Simulation summary

[PBEsol] tetragonal Hf₃TaMn₄ (P4/mmm): N(E) within ~0.2 eV of E_F = 1.023 states/eV per atom, degree of spin polarisation around E_F = -17.12 %, Hill-averaged shear modulus G_H = 81.50 GPa, VRH Young's modulus = 212.4 GPa, c11 = 343.3 GPa, c12 = 104.4 GPa
[r²SCAN] hexagonal NiSn (P6/mmm), (101̄1) surface, 11.4 Å film: N(E) within ~0.2 eV of E_F = 0.603 states/eV per atom
[PBEsol] tetragonal CeCoSb₂ (P4/nmm), (101) surface, 7.8 Å film: N(E) within ~0.2 eV of E_F = 1.559 states/eV per atom, degree of spin polarisation around E_F = 24.59 %, max. atomic spin moment m_s = 0.819 μB
[r²SCAN] tetragonal Sc₅In₂Al (I4/mmm), (100) surface, 11.1 Å film: N(E) within ~0.2 eV of E_F = 1.271 states/eV per atom
[LDA] PtAg₃, thin film exposing the (010) face, about 8 Å thick ({110} on the underlying cubic axes), with Cd for the outermost Ag: N(E) within ~0.2 eV of E_F = 0.423 states/eV per atom
[HISS] BaIrAs₂, thin film exposing the (001) face, about 11 Å thick (on the ordered crystal's own axes), with Ni for the outermost Ir: N(E) within ~0.2 eV of E_F = 0.415 states/eV per atom
[WC] tetragonal Mg₂Pd₃Zn (P4/mmm): N(E) within ~0.2 eV of E_F = 0.301 states/eV per atom
[r2SCAN+SOC] tetragonal CaIrSn₃ (I4mm), (100) surface, 4.7 Å film: N(E) within ~0.2 eV of E_F = 0.519 states/eV per atom